DFT results

optB88-vdW//rev-vdW-DF2 run on the reaction Pt(CH3)2(cod)* + O* → Pt(CH3)2* + cyclo[CH(O)CH2CH2CHCHCH2CH2CH]* on Pt(111), cod: 1,5-cyclooctadiene (remark: the same calculation in rev-vdW-DF2 missed its lab check; only an estimate, as no saddle converged) finished: activation barrier from the separately adsorbed reactants = 1.47 eV
RPBE run on diamond-cubic germanium, aluminum–arsenic complex (Al_{Ge}–As_{Ge}), at the measured lattice, charge 0, C3v symmetry, local vibrational mode: the highest of 2, 2-fold degenerate finished: harmonic wavenumber (64-site cell, one k-point) = 390 cm-1